Compound & Symmetry & Functional & Formation energy [eV per atom] \\
\hline
C15 YFe2 & Fd-3m & r2SCAN & 0.04 \\
Sc4Hf2C3S3 & C2/c, No. 15 & r2SCAN & -1.55 \\
SrAg2F6 & Cmcm, No. 63 & r2SCAN & -2.21 \\
BaEuAl4O8 & Imm2 & r2SCAN & -3.32 \\
Pu3V2N6 & I4/mmm & r2SCAN & -1.48 \\
BaPd3Zn9 & C2/m, No. 12 & r2SCAN & -0.32 \\
Mg4PdCu3 & P4/mmm, No. 123 & r2SCAN & -0.23 \\
Na2EuInSb2 & Pmc21, No. 26 & r²SCAN+rVV10 & -0.66 \\